fluorinated monoclinic HfO2(-111), with 18.3 F per nm², reaction Hf* + 4 F* + 4 HBr(g) → Hf vacancy + HfBr4(g) + 4 HF(g) at a top Hf atom (originally bonded to 6 F; already out on the surface, 6.3 Å from its lattice site), in a rebuilt form of the surface, 1.31 nm² cell / r2SCAN+rVV10 (remark: this method missed its lab check on which materials etch; the surface has many rebuilt forms, and lower ones may exist; the surface is metastable, as it has a lower form) / overall energy of reaction per atom etched: 3.35 eV